{"formula": "SiO2(101) (α-cristobalite, single SiOH: 4.9 nm⁻²)", "case": "C atom (in C6H17HfN2; bonded to 3 H and C; one of 2 alike) of the adsorbed product of the step O-Hf(NEtMe)3* + H2 → O-HfH(NEtMe)2* + HNEtMe (earlier: Hf(NEtMe)4 binds at O-H and loses NEtMe as HNEtMe), coverage 0.61 per nm²", "xc": "r2SCAN ΔSCF on r2SCAN+rVV10 geometries", "remark": "its lab check passed, but had no case like this; the product may have lower forms", "core-level C 1s binding energy (from the vacuum level of the adsorbate-free surface, calibrated to one measured line) [eV]": 289.74}
{"formula": "Ir(111), with a quarter layer of O in fcc hollows (2×2)", "case": "C atom (bonded to 3 H and N; C-N 1.40 Å; one of 2 alike) of intact adsorbed SiMe2(NMe2)2, coverage 0.98 per nm²", "xc": "r2SCAN ΔSCF on r2SCAN+rVV10 geometries", "remark": "its lab check passed, but had no case like this", "core-level C 1s binding energy (from the Fermi level, calibrated to one measured line) [eV]": 284.74}
{"formula": "bare Ru(0001)", "case": "C atom (bonded to 3 H and C) of intact adsorbed RuCpEt(CO)2, coverage 0.99 per nm²", "xc": "PBEsol ΔSCF on r2SCAN+rVV10 geometries", "remark": "its lab check passed, but had no case like this; at best metastable, as a reacted form is lower; the hole is probably overscreened in this small cell; a charge-transfer final state, so the main line may lie higher", "core-level C 1s binding energy (from the Fermi level, calibrated to one measured line) [eV]": 284.54}
{"formula": "Al2O3(0001) (α phase, clean surface)", "case": "C atom (in C2F3O2; bonded to 3 F and C) of reacted CF3COOH (split into C2F3O2 (on Al) and H (on O)), coverage 0.73 per nm²", "xc": "r2SCAN ΔSCF on r2SCAN+rVV10 geometries", "remark": "its lab check passed, but had no case like this; other products may be lower; less sure, as electrons probably drifted into a level that the hole pulls down", "core-level C 1s binding energy (from the vacuum level of the adsorbate-free surface, calibrated to one measured line) [eV]": 298.04}
{"formula": "bare Rh(111)", "case": "C atom (bonded to H and 2 C, and to Rh of the surface) of intact adsorbed acetylacetone (enol), coverage 1.01 per nm²", "xc": "PBEsol ΔSCF on r2SCAN+rVV10 geometries", "remark": "its lab check passed, but had no case like this", "core-level C 1s binding energy (from the Fermi level, calibrated to one measured line) [eV]": 284.29}
{"formula": "pristine p(2×2)-reconstructed Si(100) with buckled dimers", "case": "C atom (bonded to H and 2 C; one of 2 alike) of intact adsorbed benzotriazole, coverage 0.85 per nm²", "xc": "HSE06 ΔSCF on r2SCAN+rVV10 geometries", "remark": "its lab check passed, but had no case like this; less sure, as electrons probably drifted into a level that the hole pulls down", "core-level C 1s binding energy (from the vacuum level of the adsorbate-free surface, calibrated to one measured line) [eV]": 290.23}
{"formula": "0.5 ML O(3-fold hollow)/Mo(110)-(2×1)", "case": "C atom (bonded to 3 H and Al; one of 2 alike) of intact adsorbed AlMe2(OiPr), coverage 0.89 per nm²", "xc": "r2SCAN ΔSCF on r2SCAN+rVV10 geometries", "remark": "its lab check passed, but had no case like this; at best metastable, as a reacted form is lower; the hole is probably overscreened in this small cell", "core-level C 1s binding energy (from the Fermi level, calibrated to one measured line) [eV]": 283.35}
{"formula": "OH-terminated amorphous HfO2 (6.7 OH nm⁻²)", "case": "C atom (bonded to 3 H and Si; one of 3 alike) of intact adsorbed SiHMe3, coverage 0.84 per nm²", "xc": "HSE06 ΔSCF on r2SCAN+rVV10 geometries", "remark": "its lab check passed, but had no case like this; one small patch, and a learned potential made the glass", "core-level C 1s binding energy (from the vacuum level of the adsorbate-free surface, calibrated to one measured line) [eV]": 289.11}
{"formula": "amorphous Si3N4 slab terminated by NH2 (4.3 nm⁻²) and NH (4.3 nm⁻²)", "case": "C atom (in C6O6W; bonded to O and W; 1.7 Å above the adsorbate-free surface's top heavy atom; one of 4 alike) of reacted W(CO)6 (inserted into a surface Si-N bond), coverage 0.86 per nm²", "xc": "PBEsol ΔSCF on r2SCAN+rVV10 geometries", "remark": "its lab check passed, but had no case like this; one small patch, and a learned potential made the glass; the surface is metastable, as it has a lower form; other products may be lower", "core-level C 1s binding energy (from the vacuum level of the adsorbate-free surface, calibrated to one measured line) [eV]": 290.38}
{"formula": "clean RuAl(110) surface", "case": "C atom (bonded to H and 2 C; one of 2 alike) of intact adsorbed NiCp2, coverage 1.00 per nm²", "xc": "PBEsol ΔSCF on r2SCAN+rVV10 geometries", "remark": "its lab check passed, but had no case like this; partly dissociated, with a bond stretched by over 18%", "core-level C 1s binding energy (from the Fermi level, calibrated to one measured line) [eV]": 283.86}
{"formula": "clean (010) face of orthorhombic NiSi (Pnma, shortest axis b)", "case": "C atom (bonded to O, and to Ni of the surface) of intact adsorbed CO, coverage 0.89 per nm²", "xc": "r2SCAN ΔSCF on r2SCAN+rVV10 geometries", "remark": "its lab check passed, but had no case like this; the thin slab distorts; the surface is metastable, as it has a lower form", "core-level C 1s binding energy (from the Fermi level, calibrated to one measured line) [eV]": 286.21}
{"formula": "adsorbate-free W (110) facet", "case": "C atom (bonded to H and 2 C, and to 2 W of the surface) of intact adsorbed hexafluoroacetylacetone (enol), coverage 0.88 per nm²", "xc": "PBEsol ΔSCF on r2SCAN+rVV10 geometries", "remark": "its lab check passed, but had no case like this", "core-level C 1s binding energy (from the Fermi level, calibrated to one measured line) [eV]": 284.64}